Calculated properties

Calculations on Pt<sub>3</sub>CoSi<sub>4</sub> (P2<sub>1</sub>/m, monoclinic) (+1% biaxial strain parallel to (010)) with DFT-PBEsol yield an a-axis lattice constant of 5.443 Å, a unit cell dimension b of 3.478 Å, a lattice constant c of 11.92 Å, a volumetric mass density of 11.14 g/cm^3, a ⟨d<sub>NN</sub>⟩ of 2.364 Å and a distance from silicon to the closest atom in its first coordination shell of 2.311 Å.
With DFT-PBEsol, we obtain for alpha-Ti (P6<sub>3</sub>/mmc, hexagonal) a DOS within ~0.2 eV of E<sub>F</sub> of 1.060 states/eV per atom, a mean Fermi speed of 2.769 10⁵ m/s and a total energy with respect to the body-centered cubic phase of -103.4 meV atom⁻¹.
With DFT-PBEsol, we obtain for RuMnCoSi (F-43m, cubic) a θ<sub>D</sub> from elastic constants of 521.9 K.
With DFT-PBE, we obtain for GaAl<sub>2</sub>As<sub>2</sub>P (Cm, monoclinic) (under uniaxial strain of +3.6% in the [100] direction) a mean atomic volume of 23.1 A^3/atom.